DFT results

[HSE06 hybrid DFT] Fr4NaAg3S4 (C2/m, No. 12), pressurized to 1 GPa: calculated minimum direct energy gap = 2.927 eV
[GGA-PBEsol] Ni2Ru7 (Immm, No. 71): electronic DOS in a window of about ±0.2 eV centered on the Fermi energy = 1.162 states/eV per atom
[DFT-LDA] Mn5Tl2Al (I4/mmm, No. 139) (remark: not the ground state): magnetic moment per atom = 1.20 μB/atom
[GGA-PBEsol] In3IrO (R-3c, No. 167): atomic volume = 17.4 Å^3/atom